Calculated properties

[rVV10] HfSe2Br2 (C2/m) (remark: doubtful): directional harmonic mean hole mass ⟨1/mh*⟩⁻¹ = 1.295 m_0
[DFT (LDA)] Li2InGaSe4 (I-42m): directional harmonic mean hole mass ⟨1/mh*⟩⁻¹ = 0.386 m_0